Simulation summary

BaSbAsO6 (P312), neutral As interstitial, 27-atom cell, from the pure elements by GGA-PBEsol => defect formation energy 3.62 eV
(10-10) AlPdTi surface (P6_3/mmc), 11.5-Å-thick slab by MS-B86bl (remark: doubtful: it includes the strain energy of another functional's geometry) => surface energy 2.05 J/m2